Calculated properties

[HSE06-D3//r2SCAN+rVV10] AlMe3 adsorbed on fluorinated α-Al2O3(0001), with 15.3 bridging F per nm², coverage 0.73 per nm², intact (remark: not checked against measurements): adsorption energy relative to ½ Al2Me6 = 0.04 eV